DFT results

r²SCAN+rVV10 predicts that a surface Zr atom (bonded to 6 O and H; 1.4 Å below the adsorbate-free surface's top heavy atom) beside intact adsorbed SiHMe3 on pristine (-111) facet of m-ZrO2 (adsorbate coverage of 0.75 per nm²) (remark: at best metastable, as a reacted form is lower) has a distance from Zr to its nearest bonded O neighbour of 2.05 Å, a longest Zr–O bond length of 2.20 Å and an internuclear distance of the zirconium-hydrogen bond of 2.21 Å.